clean m-HfO2(001), C atom (bonded to O and Mo; one of 5 alike) of intact adsorbed Mo(CO)6, 0.95 nm⁻² coverage by r2SCAN ΔSCF on r2SCAN+rVV10 geometries (remark: not checked against measurements; the surface is metastable, as it has a lower form; a bond of the surface opens) → C 1s CLS relative to the C bonded to O and Mo in gas-phase molybdenum hexacarbonyl -1.36 eV, initial-state part of the C 1s shift (relative to C bonded to O and Mo in gaseous hexacarbonylmolybdenum) -0.43 eV, final-state (screening) part of the C 1s shift (relative to C bonded to O and Mo in gaseous hexacarbonylmolybdenum) -0.93 eV
non-crystalline In-Ga oxide of metal composition In:Ga = 1:5, In atom (with a share of the trapped electrons; neighbours O at 2.19, 2.22, 2.32 and 2.33 Å; nearest metal Ga at 2.78 Å; 2.63 Å from the defect) at interstitial H (charge -1; as a hydroxyl; nearest metals Ga at 2.4 Å, In at 2.6 Å, Ga at 2.7 Å, Ga at 2.9 Å and Ga at 2.9 Å) by LAK ΔSCF on r2SCAN geometries (remark: not checked against measurements; a learned potential made the glass; metals trap two of the electrons, and in HSE06 such forms are almost never as stable as charge +1; without the cell's charged background, about 0.2 eV higher per unit of positive charge) → In 3d binding energy relative to the average for indium in the defect-free film -0.51 eV